According to HSE06 on r²SCAN+rVV10 geometries, Cd-doped wurtzite ZnO with Cd on 4.17% of cation sites (relaxed lattice parameters and positions (zero stress), one Zn46Cd2O48 SQS, no configurational averaging) (remark: this method missed its lab check) has a calculated E_g (counting any defect levels) of 2.46 eV.
At the DFT-LDA level, rock salt ZnO with uncompensated vacancies on 4.17% of the O sites (variable-cell relaxation to zero stress, Zn48O46 supercell) (remark: the same calculation in HSE06 missed its lab check) shows a calculated E_g (counting any defect levels) of 0.46 eV.
According to HSE06 on r²SCAN+rVV10 geometries, HfO2, tetragonal, S.G. P42/nmc, cation sites 3.12% Lu and 3.12% Nb (relaxed lattice parameters and positions (zero stress), one Hf30LuNbO64 SQS, no configurational averaging) (remark: not checked against measurements) has a calculated E_g (counting any defect levels) of 4.95 eV.
At the HSE06 on r²SCAN+rVV10 geometries level, the tetragonal (P42/nmc) phase of ZrO2 doped with Gd on 12.5% of cation sites, with 3.12% of the O sites vacant for charge compensation (lattice-matched to the polar phase's (111) plane under +2% biaxial strain, own minimum-energy orientation, cation disorder from a single Zr28Gd4O62 SQS) (remark: not checked against measurements; the tetragonal cell is distorted, and is tetragonal only on average; 4f levels left out) shows a calculated E_g (counting any defect levels) of 5.48 eV.
At the HSE06 on r²SCAN+rVV10 geometries level, polar orthorhombic (Pca21) HfO2 with uncompensated vacancies on 4.69% of the O sites (stress-free, Hf32O61 cell, lowest unconstrained path found for polarization reversal in 32 formula units) (remark: the saddle is unconfirmed) shows a calculated E_g (at the transition state) of 1.98 eV.
According to DFT (PBEsol), wz-AlN with Zr and compensating vacancies on 6.25% and 2.08% of the cation lattice sites, respectively ((0001) film, in-plane biaxial strain -2%, a single quasi-random Al44Zr3N48 configuration) (remark: the same calculation in HSE06 missed its lab check) has a calculated E_g (counting any defect levels) of 2.40 eV.
According to HSE06 on r²SCAN+rVV10 geometries, Be-doped wurtzite Zn0.67Mg0.33O with Be on 16.7% of cation sites (0 GPa, one Zn24Mg16Be8O48 quasirandom supercell, lowest of the unconstrained ferroelectric switching paths found, 48 formula units) has a calculated E_g (at the transition state) of 3.85 eV.
According to HSE06 on r²SCAN+rVV10 geometries, Hf0.5Zr0.5O2 (polar orthorhombic Pca2₁) doped with Mg on 3.12% of the cation sublattice and charge-balanced by vacancies on 1.56% of O sites ((001) film, in-plane biaxial strain 0%, a single quasi-random Zr16Hf15MgO63 configuration) (remark: not checked against measurements) has a calculated E_g (counting any defect levels) of 5.25 eV.
At the HSE06 hybrid DFT level, tetragonal (P42/nmc) Hf0.5Zr0.5O2 doped with Sc on 6.25% of the cation sites, with compensating vacancies on 1.56% and uncompensated vacancies on 3.12% of the O sites (relaxed lattice parameters and positions (zero stress), one Hf15Zr15Sc2O61 SQS, no configurational averaging) (remark: not checked against measurements; the tetragonal cell is distorted, and is tetragonal only on average) shows a calculated E_g (counting any defect levels) of 1.80 eV.
At the DFT-LDA level, an antiparallel bilayer of WSi2N4 in AbBcBbA BaAcAaB stacking (sites lettered from the bottom, anions in capitals) (remark: not checked against measurements) shows a calculated E_g of 2.01 eV.
At the HSE06 on r²SCAN+rVV10 geometries level, wurtzite GaN with Y on 33.3% of the cation sites ((0001) film at -1% biaxial strain, one quasi-random Ga32Y16N48 cell, lowest unconstrained path found for polarization reversal in 48 formula units) shows a calculated E_g (at the transition state) of 2.90 eV.
According to r²SCAN+rVV10, monoclinic (P21/c) HfO2 with Ce on 12.5% of the cation sites (clamped to the polar phase's (001) plane at 0% biaxial strain, in its own lowest orientation, one quasi-random Hf28Ce4O64 cell) (remark: not checked against measurements) has a calculated E_g (counting any defect levels) of 2.48 eV.